* ZnHgTeSe (Cm, #8): DFT-r2SCAN (remark: doubtful: the gap is so narrow that the bands may be inverted) hole effective mass (harmonic mean over directions) 0.071 m0
* RbMgScCl6 (P312, #149): DFT-r2SCAN (remark: doubtful) hole effective mass (harmonic mean over directions) 3.084 m0